* TiNbAl [P63/mmc]: r²SCAN density 5.56 g/cm³, energy above competing phases -21 meV/atom, cohesive energy 5.27 eV/atom, states at Fermi level 0.40 per eV per atom
* 2H-BaCoO3 [P63/mmc]: GGA-PBE net magnetic moment 0.20 μB per atom
* Nb3B4 [Immm]: r²SCAN shear modulus 213.8 GPa, Young's modulus 513 GPa
* BaClInO2 [P4mm]: r²SCAN share of O p in the valence edge 93 %
* trirutile F6LiV2: r²SCAN states at Fermi level 0.31 per eV per atom
* AsCoMn2N [I4/mcm]: r²SCAN density 6.83 g/cm³, energy above competing phases 165 meV/atom, cohesive energy 4.04 eV/atom, states at Fermi level 0.34 per eV per atom
* Ni3PtGa4 intermetallic [R3]: r²SCAN volume 13.0 Å³ per atom
* HgBr2 (mercury(II) bromide) [Cmc21]: HSE calculated least direct gap 3.33 eV [expt.: band gap = 3.6 eV]
* LaUN2 [R-3m]: r²SCAN net magnetic moment 0.00 μB per atom
* LaRh [P63/mmc]: r²SCAN density 6.72 g/cm³, cohesive energy 5.22 eV/atom
* cesium lutetium indium fluoride (Cs2LuInF6) [Fm-3m]: r²SCAN density 5.17 g/cm³, energy above competing phases 74 meV/atom, cohesive energy 4.63 eV/atom
* Ba2P2Se6 (barium hexaselenodiphosphate(IV)) [P21/c]: r2SCAN+rVV10 net magnetic moment 0.00 μB per atom
* filled β-cristobalite-type CsN2Ta: r2SCAN+rVV10 net magnetic moment 0.00 μB per atom
* hexagonal potassium hexafluoromanganate: r²SCAN density 3.19 g/cm³, energy above competing phases -61 meV/atom, cohesive energy 4.14 eV/atom [expt.: density = 2.93 g/cm³ (hexagonal, pycnometry)]
* YCo3Si2 [P6/mmm]: r²SCAN volume 13.4 Å³ per atom
* Cs2CrO4 (caesium chromate) [Cmcm], no spin: GGA-PBE formation energy -2.04 eV per atom [expt.: Cs2CrO4 (orthorhombic, Pnma): formation enthalpy = -1429 kJ/mol]